Simulation summary

crystal	space group	system	functional	largest single-site spin moment (m_max) [μB]
Eu2CN2Cl2(100) surface	C2/m	14.2 Å film	HSE06 hybrid DFT	6.862
UPO4Cl	Cmcm	(001) surface, 7.0 Å film	MS-PBEl	1.971